Calculated properties

willemite-II N₄Si₃, oxygen substitutional on nitrogen, 1-in-16 replacement by DFT (PBEsol) => a-axis lattice constant 6.473 angstrom, average nearest-neighbor distance at the 3-coordinate dopant site 1.820 angstrom, per-atom volume change ΔV/V_0 0.737 %
YScN2, (100) film, about 8 Å thick ({110} on the underlying cubic axes) by DFT (PBE) => a-axis lattice constant 3.356 angstrom, lattice constant b 9.409 angstrom, average nearest-neighbor distance 2.197 angstrom, distance between the outermost atomic planes 6.649 angstrom